When the fcc Cu(111) / D022 Al3Ta(112) junction (listed from the bottom up, matched at 15:3 surface cells, strained by up to 2.4%, each crystal's close-packed rows turned from the last one's by 11°) is calculated with r²SCAN (remark: an idealized interface), the interlayer spacing (between the lower Cu and the upper Al3Ta) is 2.19 Å, the shortest Cu-Al distance (between the lower Cu and the upper Al3Ta) is 2.37 Å and the shortest Cu-Ta distance (between the lower Cu and the upper Al3Ta) is 2.50 Å.
We ran r²SCAN on the C2/m CuAl(010) / 4 atomic planes of hcp Ru(0001) / C2/m CuAl(010) junction (listed from the bottom up, matched at 1:11:1 surface cells, strained by up to 3.5%, each crystal's close-packed rows turned from the last one's by 5° then 5°) (remark: an idealized interface) and found that its interlayer spacing (between the lower CuAl and the Ru) is 2.14 Å, its shortest Al-Ru distance (between the lower CuAl and the Ru) is 2.50 Å and its shortest Cu-Ru distance (between the lower CuAl and the Ru) is 2.62 Å.
When the rock-salt ZrN(001) / bcc W(110) junction (listed from the bottom up, matched at 4:6 surface cells, strained by up to 1.8%, each crystal's close-packed rows turned from the last one's by 11°) is calculated with r²SCAN (remark: an idealized interface), the interlayer spacing (between the lower ZrN and the upper W) is 2.55 Å, the shortest N-W distance (between the lower ZrN and the upper W) is 2.25 Å and the shortest Zr-W distance (between the lower ZrN and the upper W) is 2.65 Å.
We ran r²SCAN on the fcc Cu(111) / 7 atomic planes of Ta-terminated rock-salt TaN(111) / 3 atomic planes of bcc Ta(110) / fcc Cu(111) junction (listed from the bottom up, matched at 19:13:14:19 surface cells, strained by up to 3.9%, each crystal's close-packed rows turned from the last one's by 10° then 16° then 7°, the two leads aligned) (remark: an idealized interface) and found that its interlayer spacing (between the TaN and the Ta) is 2.42 Å, its shortest N-Ta distance (between the TaN and the Ta) is 3.69 Å and its shortest Ta-Ta distance (between the TaN and the Ta) is 2.76 Å.
We ran r²SCAN on the N-terminated rock-salt TaN(111) / hcp Ru(0001) junction (listed from the bottom up, matched at 3:4 surface cells, strained by up to 0.2%, each crystal's close-packed rows turned from the last one's by 30°) (remark: an idealized interface) and found that its interlayer spacing (between the lower TaN and the upper Ru) is 1.98 Å, its shortest N-Ru distance (between the lower TaN and the upper Ru) is 2.12 Å and its shortest Ta-Ru distance (between the lower TaN and the upper Ru) is 2.76 Å.
We ran r²SCAN on the bcc Mo(110) / Ta-terminated CuAl2-type Ta2Si(110) junction (listed from the bottom up, matched at 10:3 surface cells, strained by up to 2%, each crystal's close-packed rows turned from the last one's by 1°) (remark: an idealized interface) and found that its interlayer spacing (between the lower Mo and the upper Ta2Si) is 1.04 Å, its shortest Mo-Si distance (between the lower Mo and the upper Ta2Si) is 2.46 Å and its shortest Mo-Ta distance (between the lower Mo and the upper Ta2Si) is 3.02 Å.
When the Mo/TiN/Mo sandwich with bcc (110) metal and a 7-plane, N-terminated B1 TiN(111) interlayer (listed from the bottom up, matched at 10:9:10 surface cells, strained by up to 0.9%, close-packed rows parallel) is calculated with r²SCAN (remark: an idealized interface), the interlayer spacing (between the lower Mo and the TiN) is 1.24 Å, the shortest Mo-N distance (between the lower Mo and the TiN) is 2.07 Å and the shortest Mo-Ti distance (between the lower Mo and the TiN) is 2.90 Å.
We ran r²SCAN on the FCC Rh (111)/BCC Mo (110) (7 atomic layers)/FCC Rh (111) stack (listed from the bottom up, matched at 6:5:6 surface cells, strained by up to 3%, each crystal's close-packed rows turned from the last one's by 19° then 19°, the two leads twinned) (remark: an idealized interface) and found that its interlayer spacing (between the Mo and the upper Rh) is 2.24 Å and its shortest Mo-Rh distance (between the Mo and the upper Rh) is 2.42 Å.
When the Si-terminated fluorite CoSi2(111) / one sheet of graphene / Si-terminated fluorite CoSi2(111) junction (listed from the bottom up, matched at 3:7:3 surface cells, each crystal's close-packed rows turned from the last one's by 11° then 11°, the two leads aligned, taking the sheet's zigzag rows) is calculated with r²SCAN+rVV10 (remark: an idealized interface), the interlayer spacing (between the lower CoSi2 and the graphene) is 3.38 Å and the shortest Si-C distance (between the lower CoSi2 and the graphene) is 3.41 Å.
When the fcc Rh(111) / 1 atomic plane of hcp Ti(0001) / fcc Rh(111) junction (listed from the bottom up, matched at 16:13:16 surface cells, strained by up to 1%, each crystal's close-packed rows turned from the last one's by 14° then 14°, the two leads twinned) is calculated with r²SCAN (remark: an idealized interface), the interlayer spacing (between the Ti and the upper Rh) is 2.06 Å and the shortest Ti-Rh distance (between the Ti and the upper Rh) is 2.30 Å.
When the rock-salt ZrN(001) / bcc Mo(110) junction (listed from the bottom up, matched at 4:6 surface cells, strained by up to 1.5%, each crystal's close-packed rows turned from the last one's by 11°) is calculated with r²SCAN (remark: an idealized interface), the interlayer spacing (between the lower ZrN and the upper Mo) is 2.50 Å, the shortest N-Mo distance (between the lower ZrN and the upper Mo) is 2.23 Å and the shortest Zr-Mo distance (between the lower ZrN and the upper Mo) is 2.67 Å.
When the hcp Ru(0001) / D513 Pd2Al3(11-20) junction (listed from the bottom up, matched at 12:2 surface cells, strained by up to 2.4%, close-packed rows parallel) is calculated with r²SCAN (remark: an idealized interface), the interlayer spacing (between the lower Ru and the upper Pd2Al3) is 2.24 Å, the shortest Ru-Al distance (between the lower Ru and the upper Pd2Al3) is 2.54 Å and the shortest Ru-Pd distance (between the lower Ru and the upper Pd2Al3) is 2.71 Å.